underdense amorphous InGaZnO4 of density 5.24 g/cm³, Zn atom (bonded to 4 O; 3.55 Å from the defect) at an O vacancy with one H 2.6 Å away (charge -1; as H on metal; the missing O was bonded to 2 In and 2 Zn; the metals nearest to the vacant site are In at 1.6 Å, In at 2.0 Å, Zn at 2.2 Å, Zn at 2.3 Å and Ga at 3.4 Å); r2SCAN (remark: such values missed their lab check; a learned potential made the glass; metals trap two of the electrons, and in HSE06 such forms are almost never as stable as charge +1); electric quadrupole interaction constant C_Q(⁶⁷Zn): -37.6 MHz; electric-field-gradient (EFG) asymmetry η: 0.33
In-Zn-O in the amorphous phase (In:Zn at. ratio 2:1), Zn atom (bonded to 4 O; 3.39 Å from the defect) at an O vacancy holding two H (charge +2; as one H on metal and a hydroxyl; the missing O was bonded to 4 In; nearest metals In at 1.9 Å, In at 2.0 Å, In at 2.4 Å, In at 2.6 Å and In at 3.3 Å); LAK on r2SCAN geometries (remark: such values missed their lab check; a learned potential made the glass; includes a lasting rearrangement of the glass); electric quadrupole interaction constant C_Q(⁶⁷Zn): 14.9 MHz
amorphous Ga-Zn oxide (Ga:Zn = 1:5), Zn atom (bonded to 4 O; 3.40 Å from the defect) at interstitial H (charge -1; as H on metal; nearest metals Zn at 1.6 Å, Zn at 1.6 Å, Zn at 2.8 Å, Zn at 2.9 Å and Zn at 3.2 Å); HSE06 on r2SCAN geometries (remark: such values missed their lab check; a learned potential made the glass; usually not the lowest form at this charge; includes a lasting rearrangement of the glass); electric quadrupole interaction constant C_Q(⁶⁷Zn): -21.3 MHz
amorphous In-Ga-Zn-O (In:Ga:Zn = 2:1:3), Zn atom (bonded to 4 O; 3.83 Å from the defect) at an O vacancy (charge 0; the missing O was bonded to 1 In and 2 Zn; nearest metals Zn at 1.2 Å, In at 1.8 Å, Zn at 2.5 Å, Zn at 3.3 Å and Zn at 3.3 Å); HSE06 on r2SCAN geometries (remark: such values missed their lab check; a learned potential made the glass); electric quadrupole interaction constant C_Q(⁶⁷Zn): 25.1 MHz
amorphous In-Zn oxide (In:Zn = 1:3), Zn atom (bonded to 4 O; 3.92 Å from the defect) at an O vacancy with one H 2.1 Å away (charge -1; as H on metal; the missing O was bonded to 2 In and 2 Zn; the metals nearest to the vacant site are Zn at 1.7 Å, In at 2.0 Å, Zn at 2.3 Å, In at 2.6 Å and Zn at 2.6 Å); LAK on r2SCAN geometries (remark: such values missed their lab check; a learned potential made the glass; it may ionize in a larger cell; metals trap two of the electrons, and in HSE06 such forms are almost never as stable as charge +1); electric quadrupole interaction constant C_Q(⁶⁷Zn): -28.6 MHz
Ga-Zn-O in the amorphous phase (Ga:Zn at. ratio 1:2), Zn atom (bonded to 4 O; 3.07 Å from the defect) at an O vacancy (charge +2; the missing O was bonded to 1 Ga and 2 Zn; nearest metals Zn at 1.7 Å, Ga at 2.6 Å, Zn at 3.1 Å, Zn at 3.2 Å and Ga at 3.3 Å); r2SCAN (remark: such values missed their lab check; a learned potential made the glass); electric quadrupole interaction constant C_Q(⁶⁷Zn): 17.9 MHz; electric-field-gradient (EFG) asymmetry η: 0.14
amorphous In-Ga-Zn-O (In:Ga:Zn = 1:3:2), Zn atom (bonded to 4 O; 3.52 Å from the defect) at an O vacancy holding one H (charge +1; as H on metal; the missing O was bonded to 2 In and 1 Ga; nearest metals In at 1.9 Å, In at 2.1 Å, Ga at 2.8 Å, Zn at 3.3 Å and Ga at 3.4 Å); HSE06 on r2SCAN geometries (remark: such values missed their lab check; a learned potential made the glass); electric quadrupole interaction constant C_Q(⁶⁷Zn): 24.0 MHz
amorphous In-Ga-Zn oxide (In:Ga:Zn = 1:3:6), Zn atom (bonded to 3 O; to 4 O without the defect; 2.71 Å from the defect) at an O vacancy holding one H (charge +1; as H on metal; the missing O was bonded to 4 Zn; nearest metals Zn at 1.8 Å, Zn at 2.1 Å, Zn at 2.7 Å, Zn at 2.8 Å and Ga at 3.5 Å); HSE06 on r2SCAN geometries (remark: such values missed their lab check; a learned potential made the glass); electric quadrupole interaction constant C_Q(⁶⁷Zn): 51.4 MHz